* Co1 Ge7 (P4̄3m): r²SCAN largest atomic magnetic moment 1.43 Bohr magnetons, magnetisation μ0M 0.00 T, magnitude of the spin polarization at the Fermi level 0.00 %, energetic preference for ferromagnetism over the lowest-lying alternative ordering -5 meV per magnetic atom
* Mn1 N4 Pr1 Zn3 (P1): r²SCAN (remark: 4f moments left out) magnetic moment per atom 0.00 μ_B/atom
* Au2 Si1 Ti1 (P4/nmm): r²SCAN density ρ 11.66 g/cm³, ΔE vs. competing phases 88 meV/atom, E_coh 4.36 eV/atom, N(EF) 0.33 per eV per atom
* Ir1 Mo3 Te5 (P1̄), spin-paired calculation: r²SCAN+rVV10 mean atomic volume 27.5 Å³/atom
* Ba1 O5 Sn2 (C2/m): r²SCAN mean atomic volume 14.1 Å³/atom
* As2 Ba4 Te1 (I4̄2d), carriers: electrons: PBEsol, with the gap widened to HSE06's electronic part of the relative permittivity after widening the bandgap to that of HSE06 8.1, static relative permittivity εr with the bandgap opened to match HSE06 24.2
* Cl4 O1 V2 (P1̄): r²SCAN+U+rVV10 theoretical band gap 1.19 eV
* Co2Sb2O5 (C2/c): r²SCAN+U+rVV10 theoretical band gap 1.71 eV
* Ag4 Se1 (Pmn2₁): r²SCAN+rVV10 density ρ 9.28 g/cm³, ΔE vs. competing phases 14 meV/atom, E_coh 3.14 eV/atom, N(EF) 0.15 per eV per atom
* FeNi4GeTe2 (R3m): r²SCAN (remark: the magnetic order is undecided) magnetic moment per atom 0.00 μ_B/atom
* N8 Na1 Sr3 Ti2 V2 (P4mm): r²SCAN mean atomic volume 13.9 Å³/atom
* Cu1 Ni1 Sc2(110) surface (Amm2), spin-paired calculation: r²SCAN surface energy per unit area 1.44 J m-2
* TiNi2Si2 (I4/mmm): the learned potential PET-OMATPES, at its own relaxed structure and not DFT's MLIP-relaxed volume 12.71 Å³/atom, MLIP formation energy (MLIP-relaxed structures) -0.650 eV/atom, machine-learned force field energy above the hull of competing phases at MLFF-optimised geometries 52 meV/atom
* Cu1 K4 Sb3 (P1̄): HSE06 theoretical band gap 1.25 eV
* Mn5Al2Si3 (P4/m): r²SCAN mean atomic volume 12.6 Å³/atom
* MgCoN (P42/mmc): PBEsol (remark: the magnetic order is undecided) magnetic moment per atom 0.00 μ_B/atom